Calculated properties

crystal & method & remark & calculated energy band gap [eV] \\
\hline
orthorhombic GaO3Pr & r2SCANh & 4f levels left out & 5.5 \\